Calculated properties

- OH-terminated amorphous SiO2 (4.1 OH nm⁻²), reaction O-[C5H13O2Si]* + HfI4 → O-HfI3* + [C5H13O2Si]I at a full inhibitor layer of trimethoxy(propyl)silane (bound by Si(nPr)(OMe)3 + H* → SiC5H13O2* + CH4O; 2.8 per nm²), at a gas pressure of 10 Pa, in a 1.45 nm² simulation cell: transition-state theory on rev-vdW-DF2//r2SCAN+rVV10 (remark: not checked against measurements; a higher saddle may lie on the way; an unconfirmed saddle; one patch of a glass that a learned potential made; the slab has a lower form; with estimated vibrations) log k (base 10, k in s⁻¹) for the surface reaction from the adsorbed state at 250 °C -16.5